| Compound | Space group | Theory | Result |
|---|---|---|---|
| tetragonal TiNbMoPd | P4mm, #99 | r2SCAN | average Bader volume of Ti 10.4 Å^3; average Bader volume of Nb 14.9 Å^3; average Bader volume of Mo 18.9 Å^3; average Bader volume of Pd 20.4 Å^3 |
| tetragonal Sr2AgAu3Sn4 | P-4m2, #115 | r2SCAN | average Bader volume of Sr 20.5 Å^3; average Bader volume of Ag 23.0 Å^3; average Bader volume of Au 28.9 Å^3; average Bader volume of Sn 25.2 Å^3 |
| rhombohedral Zr5C4 | R-3m, #166 | r2SCAN | average Bader volume of Zr 14.3 Å^3; average Bader volume of C 14.9 Å^3 |
| cubic IrPS | P213, #198 | r2SCAN | average Bader volume of Ir 16.2 Å^3; average Bader volume of P 13.4 Å^3; average Bader volume of S 15.9 Å^3 |
| tetragonal ScCo2Zn4 | I4/mmm, #139 | r2SCAN | average Bader volume of Sc 11.2 Å^3; average Bader volume of Co 13.4 Å^3; average Bader volume of Zn 14.7 Å^3 |
| darapskite (Na3(NO3)(SO4)·H2O) | - | r²SCAN+rVV10 | average Bader volume of Na 8.3 Å^3; average Bader volume of N 6.2 Å^3; average Bader volume of H 1.9 Å^3; average Bader volume of S 3.5 Å^3; average Bader volume of O 17.3 Å^3 |
| cubic BaCl2 | Fm-3m | r²SCAN+rVV10 | average Bader volume of Ba 26.5 Å^3; average Bader volume of Cl 33.1 Å^3 |
| monoclinic HfSnSe4 | P2/m, #10 | r²SCAN+rVV10 | average Bader volume of Hf 13.2 Å^3; average Bader volume of Sn 16.6 Å^3; average Bader volume of Se 31.5 Å^3 |